DFT results

According to PBE+D3(BJ), a two-dimensional crystal of TiSSe [P3m1] (3-layer slab) has a cleaving energy of 0.55 J/m2.

At the PBEsol+U level, a neutral Zn vacancy in ZnNi3O4 [R-3m] (32-atom cell) (remark: doubtful: the moment doesn't fit the electron count, so bands are partly filled on this k-mesh) shows a net spin magnetic moment per cell of 1.262 Bohr magnetons and a max. atomic spin moment m_s of 1.645 Bohr magnetons.